{"formula": "elpasolite Cs2NaTbCl6", "xc": "r²SCAN+rVV10", "F_vib including zero-point energy at 50 K [meV/atom]": 21, "F_vib including zero-point energy at 100 K [meV/atom]": 13, "F_vib including zero-point energy at 200 K [meV/atom]": -17, "F_vib including zero-point energy at 298 K [meV/atom]": -58, "F_vib including zero-point energy at 600 K [meV/atom]": -227, "F_vib including zero-point energy at 1000 K [meV/atom]": -511}
{"formula": "La3CuSiSe7", "sg": "P63", "xc": "r²SCAN+rVV10", "first moment of the normalized lanthanum partial phonon density of states [cm-1]": 107, "first moment of the normalized copper partial phonon density of states [cm-1]": 134, "first moment of the normalized silicon partial phonon density of states [cm-1]": 366, "first moment of the normalized selenium partial phonon density of states [cm-1]": 144}